Simulation summary

crystal, symmetry, system, method, remark, net magnetic moment μ [μB per atom]
U2Co3Si, "P6_3/mmc, No. 194", -, PBEsol, -, 0.04
CoPt4, -, "slab model of the (10-11) surface, ≈7-Å-thick layer, film plane {733} in the underlying cubic frame, outermost Pt exchanged for Ir", HSE06, -, 0.87
Ir6CoGa5(001) surface, "Immm, No. 71", 12.7-Å-thick slab, r²SCAN, -, 0.26
MnN(101) surface, "I4/m, No. 87", 8.3-Å-thick slab, PBEsol, -, 0.18
Cr2Ga2Se3S3, "Cm, No. 8", -, rev-vdW-DF2, -, 0.60
Ga3Fe5N, "I4mm, No. 107", -, PBEsol, -, 0.35
Rb2LiCrI6, "P-3m1, No. 164", -, HISS, -, 0.30
Ru3Co2Ni2, Cm, "(010) surface, 5.1 Å film", r²SCAN, -, 0.89
Tm2Au2In, "P4/mbm, No. 127", -, PBEsol, -, 0.53
CrAu8(110) surface, "I4/mmm, No. 139", 12.2-Å-thick slab, r²SCAN+rVV10, -, 0.49
TiVN(11-20) surface, "P3m1, No. 156", 7.2-Å-thick slab, HSE06, -, 0.16
Sc2V2O7, C2/m, "(010) surface, 13.3 Å film", mTASK, -, 0.18
Rh5Zn, -, "slab model of the (101) surface, ≈10-Å-thick layer, film plane {331} in the underlying cubic frame, outermost Rh exchanged for Co", r²SCAN, -, 0.55
Ru5Ir6Co(001) surface, "Immm, No. 71", 5.7-Å-thick slab, PBEsol, -, 0.14
FePtCu, "Imm2, No. 44", -, HISS, -, 1.20
Mn2AlO6, -, "slab model of the (10-10) surface, approximately 8 Å thick, indexed in the unit cell of the ordered structure", HSE06, -, 0.56
Ni5Co3Cu3, "Cm, No. 8", -, HSE06, -, 0.93
Cr5MnRh6(010) surface, "Cmmm, No. 65", 5.6-Å-thick slab, PBEsol, not the ground state; doubtful, 1.06
Ba2RhNi(11-20) surface, "R3m, No. 160", 8.5-Å-thick slab, r²SCAN, -, 0.32
orthorhombic perovskite CaRuO3, -, -, HSEsol, -, 0.40
NbCr(110) surface, "Pm-3m, No. 221", 6.5-Å-thick slab, LDA, -, 0.46
RbRuF6(11-20) surface, "R-3m, No. 166", 11.7-Å-thick slab, PBEsol, -, 0.38
Co3Ni3Cu(10-10) surface, "P6_3/m, No. 176", 11.3-Å-thick slab, HSE06, "doubtful: the cells may be in different spin or electronic states, so their differences needn't come from the stated change", 1.20
Ba2Ag2CoO2Se2, "I4/mmm, No. 139", -, r²SCAN, doubtful: it relaxed to a cell whose proportions differ from the given one's by over 8%, 0.33
FeGeOSe, "Pca2_1, No. 29", -, r²SCAN+rVV10, not the ground state, 1.00
FeIr2Pt(100) surface, "I-4m2, No. 119", 5.7-Å-thick slab, HSE06, -, 1.28
Pt3Ni7(110) surface, "Pmm2, No. 25", 4.2-Å-thick slab, HSE06, "doubtful: the cells may be in different spin or electronic states, so their differences needn't come from the stated change", 0.82
IrCo5, "P-62m, No. 189", -, HSE06, -, 1.74
Ti2FeIr, P4/mmm, "(110) surface, 8.4 Å film", r²SCAN, doubtful, 0.12
Cs2KCr3Te6, "C2/m, No. 12", -, r²SCAN+rVV10, -, 0.75
orthorhombic YFeO3(001) surface, -, 5.1-Å-thick slab, PBEsol, -, 0.69
CoNi(11-20) surface, "P-6m2, No. 187", 3.7-Å-thick slab, PBEsol+SOC, -, 1.29